Simulation summary

Q: What does hybrid DFT (HSE06) give for Ga on Si's site next to Zn on Si's site in diamond cubic Si in Fd-3m (charge 0, spin 1/2, about Cs symmetry, nucleus: Si with 4 Si at 2.35 to 2.36 Å, 2.35 Å from the atom with the most spin, mean of 2 alike) (remark: probably depends on the cell's size; the isotropic part lacks core polarization)?
A: The isotropic HFCC of ²⁹Si is -1.09 MHz and the axial component b of the ²⁹Si hyperfine tensor (A∥ = a + 2b) is -4.27 MHz.

Q: What does hybrid DFT (HSE06) give for a Mn-on-Si substitution in 4H-silicon carbide (4H polytype, charge -1, spin 2, on the quasi-cubic site of Si, about Cs symmetry, nucleus: Si with 4 C at 1.83 to 1.90 Å, 3.09 Å from the atom with the most spin, mean of 2 alike, the lower in isotropic coupling's size of 2 such) (remark: the isotropic part lacks core polarization)?
A: The isotropic HFCC of ²⁹Si is -5.83 MHz and the axial component b of the ²⁹Si hyperfine tensor (A∥ = a + 2b) is -0.56 MHz.

Q: What does r²SCAN on HSE06 geometries give for a Mn-on-Si substitution in β-silicon nitride in P6<sub>3</sub>/m, hexagonal (charge 0, spin 3/2, about Cs symmetry, nucleus: Si with 4 N at 1.69 to 1.74 Å, 2.97 Å from the atom with the most spin, mean of 2 alike) (remark: the isotropic part lacks core polarization)?
A: The isotropic HFCC of ²⁹Si is -7.91 MHz and the axial component b of the ²⁹Si hyperfine tensor (A∥ = a + 2b) is -0.74 MHz.